DFT results

* rhombohedral La3Ir2 (R-3), Y_La (14-fold site), 1 in 18: TM (remark: doubtful: it includes the strain energy of another functional's geometry) substitutional energy -0.27 eV
* cubic Sc4C3 (I-43d), Te_Sc, 1 in 16: r2SCAN substitutional energy 4.79 eV
* cubic palladium triphosphide (PdP3) (Im-3), B_P, 1 in 24: HSE06 substitutional energy 1.10 eV
* C15 NbCr2, Pd_Cr, 1 in 16: PBEsol substitutional energy 0.31 eV
* monoclinic ordered Hf0.5Ti0.5Te2 (P2/m), Lu_Hf, 1 in 4: rVV10 substitutional energy -0.66 eV
* tetragonal ordered Ge0.375Si0.625 (I-42m), N_Ge (site 1 of 2), 1 in 12: r2SCAN substitutional energy 1.68 eV
* SnSi4C5 (Cm), Ge substituting for Si (site 1 of 4), 1 in 12: PBEsol substitutional energy 1.26 eV
* rhombohedral Ca3ScCoO6 (R-3c), Mg_Co, 1 in 4: PBEsol (remark: doubtful) substitutional energy -1.85 eV
* rhombohedral CaHf4S8 (R-3m), W_Hf (site 1 of 2), 1 in 8: PBEsol (remark: doubtful) substitutional energy 3.40 eV
* Pb4CdSe2Te3 (Cm), P substituting for Se (next to 3 Cd and 3 Pb), 1 in 6: HSE06 (remark: doubtful: it includes the strain energy of another functional's geometry) substitutional energy 2.15 eV
* rhombohedral ordered Mg0.4Cd0.6S (R-3m), In_Cd (site 2 of 2), 1 in 9: HSE06 (remark: doubtful: it includes the strain energy of another functional's geometry) substitutional energy 0.63 eV
* cubic WAl12 (Im-3), La_W, 1 in 4: rev-vdW-DF2 (remark: doubtful: it includes the strain energy of another functional's geometry) substitutional energy 3.10 eV
* tetragonal Cs2NbBr2I4 (I4/mmm), Fe_Nb, 1 in 4: PBEsol substitutional energy 1.45 eV
* Sr2SnO4 (P42/ncm), Sc substituting for Sr, 1 in 8: r2SCAN substitutional energy 0.74 eV
* Cr23C6 (Fm-3m), Ge substituting for Cr (12-fold site), 1 in 23: MACE-MPA-0 (machine-learned potential) substitutional energy 0.22 eV
* Ni3Si (Pm-3m), As substituting for Ni, 1 in 24: HSE06 substitutional energy 1.09 eV